DFT results

Task: estimate the r2SCAN result for TaN in P-6m2 (WC-type structure, under a constant hydrostatic pressure of 8 GPa, in shear on (0001) along [1-100], other stresses relaxed, stress and strain counted from the hydrostatic state).
Answer: strain enthalpy at 1.4% shear strain 1.7 meV/atom, strain enthalpy at 3.5% shear strain 10.8 meV/atom, strain enthalpy at 7% shear strain 42.8 meV/atom, strain enthalpy at 10.5% shear strain 93.7 meV/atom, strain enthalpy at 14% shear strain 158.8 meV/atom and strain enthalpy at 16.4% shear strain 206.6 meV/atom

Q: What does r2SCAN give for tungsten disilicide (WSi2) in I4/mmm (C11b, shear along [1-11] on (110) superimposed on a constant 4 GPa hydrostatic pressure, remaining stresses relaxed, stress and strain zeroed at the hydrostatic state)?
A: The strain enthalpy at 21% shear strain is 325.0 meV/atom, the strain enthalpy at 24.5% shear strain is 415.8 meV/atom and the strain enthalpy at 28% shear strain is 505.9 meV/atom.

Task: estimate the r2SCAN result for W in Im-3m (under a constant hydrostatic pressure of 8 GPa, in tension along [100], other stresses relaxed, stress and strain counted from the hydrostatic state).
Answer: strain enthalpy at 15% tensile strain 326.5 meV/atom and strain enthalpy at 17.5% tensile strain 401.8 meV/atom

Q: What does r2SCAN give for CoSi2 in Fm-3m (fluorite-type structure, under a constant hydrostatic tension of 2 GPa, in tension along [100], other stresses relaxed, stress and strain counted from the hydrostatic state) (remark: run without spin, though a magnetic state lies lower at the highest stress; past the first instability in r2SCAN)?
A: The strain enthalpy at 60% tensile strain is 1044.3 meV/atom, the strain enthalpy at 62.5% tensile strain is 1108.2 meV/atom and the strain enthalpy at 65% tensile strain is 1171.4 meV/atom.